Simulation summary

compound	system	functional	remark	initial-state ΔBE(In 1s) vs. the In mean in the defect-free film [eV]	In 1s BE shift (initial state only, same atom, defective minus pristine) [eV]
InGaZnO4 (amorphous, low density, 5.24 g/cm³)	In atom (with a share of the trapped electrons; neighbours O at 2.13, 2.29 and 2.50 Å; nearest metal Zn at 3.02 Å; 3.78 Å from the defect) at interstitial H (charge -1; as a hydroxyl; nearest metals Zn at 2.5 Å, In at 2.7 Å, In at 2.9 Å, Zn at 3.0 Å and In at 3.4 Å)	r²SCAN	not checked against measurements; a learned potential made the glass; the structure isn't a minimum in HSE06; it may ionize in a larger cell; metals trap two of the electrons, and in HSE06 such forms are almost never as stable as charge +1; without the cell's charged background, about 0.2 eV higher per unit of positive charge; with the core hole its sign may differ	-0.37	-0.83
amorphous phase of In-Ga-Zn-O with 10:1:1 cation stoichiometry	In atom (bonded to 6 O; 2.70 Å from the defect) at interstitial H (charge -1; as a hydroxyl; nearest metals In at 2.4 Å, In at 2.5 Å, In at 2.6 Å, In at 2.7 Å and In at 2.9 Å)	r²SCAN	not checked against measurements; a learned potential made the glass; the structure isn't a minimum in HSE06; it may ionize in a larger cell; metals trap two of the electrons, and in HSE06 such forms are almost never as stable as charge +1; includes a lasting rearrangement of the glass; without the cell's charged background, about 0.2 eV higher per unit of positive charge; with the core hole its sign may differ	0.21	0.24
amorphous In-Ga oxide (In:Ga = 3:1)	In atom (neighbours O at 2.07, 2.07, 2.12, 2.18 and 2.34 Å; nearest metal In at 3.08 Å; 3.35 Å from the defect) at interstitial H (charge +1; as a hydroxyl; nearest metals Ga at 2.3 Å, In at 2.6 Å, In at 2.8 Å, In at 3.0 Å and In at 3.0 Å)	r²SCAN	not checked against measurements; a learned potential made the glass; without the cell's charged background, about 0.2 eV higher per unit of positive charge; with the core hole its sign may differ	0.20	0.25
amorphous InGaO_x (In/Ga = 1/1)	In atom (bonded to 6 O; to 5 O without the defect; 3.60 Å from the defect) at interstitial H (charge -1; as H on metal; nearest metals Ga at 1.7 Å, In at 2.0 Å, In at 2.7 Å, Ga at 3.0 Å and In at 3.6 Å)	r²SCAN	not checked against measurements; a learned potential made the glass; usually not the lowest form at this charge; without the cell's charged background, about 0.2 eV higher per unit of positive charge; with the core hole its sign may differ	-0.26	0.10
amorphous phase of In-Ga-Zn-O with 4:1:1 cation stoichiometry	In atom (bonded to 6 O; 3.32 Å from the defect) at an O vacancy (charge +2; the missing O was bonded to 3 In and 1 Ga; nearest metals Ga at 2.1 Å, In at 2.5 Å, In at 2.5 Å, In at 2.6 Å and Zn at 2.8 Å)	r²SCAN	not checked against measurements; a learned potential made the glass; without the cell's charged background, about 0.2 eV higher per unit of positive charge; with the core hole its sign may differ	0.35	-0.08
amorphous In-Ga-Zn oxide (In:Ga:Zn = 4:2:3)	In atom (bonded to 5 O; 3.21 Å from the defect) at interstitial H (charge -1; as H on metal; nearest metals Zn at 1.7 Å, In at 2.0 Å, Ga at 2.5 Å, Zn at 3.0 Å and In at 3.1 Å)	r²SCAN	not checked against measurements; a learned potential made the glass; usually not the lowest form at this charge; includes a lasting rearrangement of the glass; without the cell's charged background, about 0.2 eV higher per unit of positive charge; with the core hole its sign may differ	-0.08	0.02
non-crystalline In2O3	In atom (neighbours O at 2.04, 2.10, 2.13 and 2.25 Å; nearest metal In at 3.13 Å; 3.85 Å from the defect) at an O vacancy (charge +2; the missing O was bonded to 4 In; nearest metals In at 2.1 Å, In at 2.2 Å, In at 2.3 Å, In at 2.7 Å and In at 3.5 Å)	r²SCAN	not checked against measurements; a learned potential made the glass; the structure isn't a minimum in HSE06; includes a lasting rearrangement of the glass; without the cell's charged background, about 0.2 eV higher per unit of positive charge; with the core hole its sign may differ	0.71	0.57
amorphous phase of In-Ga-Zn-O with 5:1:3 cation stoichiometry	In atom (bonded to 5 O and 1 H; to 6 O without the defect; 1.98 Å from the defect) at an O vacancy holding one H (charge +1; as H on metal; the missing O was bonded to 2 In, 1 Ga and 1 Zn; nearest metals In at 2.0 Å, In at 2.2 Å, Zn at 2.5 Å, Ga at 2.8 Å and Zn at 3.6 Å)	r²SCAN	not checked against measurements; a learned potential made the glass; the structure isn't a minimum in HSE06; without the cell's charged background, about 0.2 eV higher per unit of positive charge; with the core hole its sign may differ	0.65	0.27